DFT results

revTPSS run on MoW2N3 in #155, neutral B interstitial (B_i), simulation box of 24 atoms finished: density of states within about 0.4 eV of the Fermi energy = 0.434 states/eV per atom
RPBE run on Fe3InC in Pm-3m finished: density of states within about 0.4 eV of the Fermi energy = 0.942 states/eV per atom, spin polarization near the Fermi level = -31.03 %, maximum site-projected spin moment = 1.271 Bohr magnetons
DFT (PBE) run on Be4CuCd in #216 (remark: doubtful) finished: density of states within about 0.4 eV of the Fermi energy = 0.154 states/eV per atom
GFN1-xTB (tight binding) run on SnGe9 in Cm, Si substituting for Ge (site 8 of 9), 1 in 27 finished: density of states within about 0.4 eV of the Fermi energy = 0.080 states/eV per atom